Within r2SCAN+rVV10, Rb3Ca2Br3Cl4 (Immm, no. 71) is found to have a mean Bader charge (Rb) of 0.89 e, a mean Bader charge (Ca) of 1.56 e, a mean Bader charge (Br) of -0.81 e and a mean Bader charge (Cl) of -0.84 e.
Within r2SCAN+rVV10, orthorhombic CaCl2 (Pnnm) is found to have a mean Bader charge (Ca) of 1.61 e and a mean Bader charge (Cl) of -0.81 e.
CsLiTcBr6 (P312) was studied in r2SCAN+rVV10, where its mean Bader charge (Cs) equals 0.88 e, its mean Bader charge (Li) equals 0.91 e, its mean Bader charge (Tc) equals 1.45 e and its mean Bader charge (Br) equals -0.54 e.
Within r²SCAN, the silver copper sulfide AgCuS (Fddd, no. 70) is found to have a mean Bader charge (Ag) of 0.40 e, a mean Bader charge (Cu) of 0.40 e and a mean Bader charge (S) of -0.80 e.